Computed values

W₃Ti₅Si₆Ge₂ [Pmm2] by LDA (remark: doubtful: it includes the strain energy of another functional's geometry) => formation energy from the elements -0.4 eV atom⁻¹
ZrTaC₂ [Fd3̄m] by PW91 => formation energy from the elements -0.9 eV atom⁻¹
WReSe₃Te [P3m1] by r2SCAN+rVV10 => formation energy from the elements -0.3 eV atom⁻¹
TiAs [P6₃/mmc], started as P63/mmc by PBE => formation energy from the elements -0.9 eV atom⁻¹
Y₅Pt₂Bi [I4/mcm] by PBEsol => formation energy from the elements -0.9 eV atom⁻¹
LaIr₃GeSi [P6₃/mmc] by r²SCAN (remark: doubtful: it includes the strain energy of another functional's geometry) => formation energy from the elements -0.9 eV atom⁻¹
Pb₃Si [P4̄m2] by r²SCAN => formation energy from the elements 0.3 eV atom⁻¹
CuInTe2 [C2/m] by PBEsol (remark: doubtful: it includes the strain energy of another functional's geometry) => formation energy from the elements -0.1 eV atom⁻¹; vs measured: CuInTe2 (I-42d): formation enthalpy -107.1 kJ/mol
LaTaO₄ [P2₁] by LDA (remark: doubtful: it includes the strain energy of another functional's geometry) => formation energy from the elements -3.6 eV atom⁻¹
PbSn₂C₃ [P3m1] by PBE => formation energy from the elements 1.1 eV atom⁻¹
PbZnSSe [Pmm2] by WC => formation energy from the elements -0.4 eV atom⁻¹
TiYSc2O6 [R32] by BLYP (remark: doubtful: it includes the strain energy of another functional's geometry) => formation energy from the elements -3.4 eV atom⁻¹